{"compound": "Al₄Co₂TaTi", "space_group": "Pmm2", "system": "substitutional niobium on the tantalum site (NbTa), 1 in 4", "method": "r2SCAN", "substitution energy [eV]": -0.23}
{"compound": "AlNi₂Nb", "space_group": "P6₃/mmc", "system": "substitutional gallium on the aluminum site (GaAl), 1 in 8", "method": "HSE06", "density of states within about 0.4 eV of the Fermi level [states/eV per atom]": 0.380}
{"compound": "Cu₂MgSiSe₄", "space_group": "I4̄2m", "method": "mTASK", "theoretical widest gap near the Fermi level [eV]": 2.222, "theoretical gap between filled and empty levels [eV]": 2.222}
{"compound": "(101̄0) Sn₈Co surface", "space_group": "P6̄2m", "system": "13.9 Å film", "method": "HSE06", "theoretical band gap [eV]": 0.00}